Computed values

* chlorine interstitial (Cl_i) in a-In-Ga-Zn-O with In:Ga:Zn = 2:1:1, at a site where it rests at charge -1 as a chloride ion, with Cl bonded to Zn at 2.34 Å, Zn at 2.37 Å, Ga at 2.69 Å, Fermi level at the conduction band minimum, against ½Cl2: HSE06 (relaxed in HSE06) (remark: a learned potential made the glass; not checked against measurements; one site in one model) formation energy in charge state -1 -0.45 eV
* CCHC on Rh(111) with 7.9 preadsorbed O atoms per nm², in-plane cell area 1.01 nm²: optB88-vdW//rev-vdW-DF2 (remark: the same calculation in rev-vdW-DF2 missed its lab check on clean surfaces; the layer rearranges into a higher form than its reference, and a lower one may exist; the search may have missed a lower arrangement of the layer) formation energy ΔE<sub>f</sub> with respect to gaseous CH<sub>4</sub> and H<sub>2</sub> 5.80 eV, change in adsorption energy relative to the clean surface (positive = weaker binding) 1.80 eV